Compound	Space group	System	Theory	Remark	Substitution energy [eV]
RuIr₂Cu₂Al₄	C2, #5	point defect Fe_Ru, 1 in every 4 substituted	BEEF-vdW	doubtful: it includes the strain energy of another functional's geometry	-0.62
Li₂HgSnTe₄	I-42m, #121	point defect Pb_Sn, 1 in every 4 substituted	r²SCAN	-	0.51
Cd₄ZnSe₂Te₃	C2, #5	point defect Sb_Te (site 3 of 3), 1 in every 9 substituted	LDA	doubtful: it includes the strain energy of another functional's geometry	1.57
inverse Heusler Fe₂CoSi	F-43m, #216	point defect Ni_Co, 1 in every 8 substituted	r²SCAN	-	-0.14
wolframite indium orthoniobate	-	point defect Na_In, 1 in every 4 substituted	PBEsol	-	4.02
Ti₆RuAlC₄	P-6m2, #187	point defect Si_Al, 1 in every 4 substituted	MACE-MPA-0 (machine-learned potential)	-	-0.24
Mg₆RhIn₂	P31m, #157	point defect Al_In, 1 in every 12 substituted	PBEsol	-	0.41
In₅N₂PAs₂	Cm, #8	point defect Sb_As, 1 in every 6 substituted	optPBE-vdW	doubtful: it includes the strain energy of another functional's geometry	0.71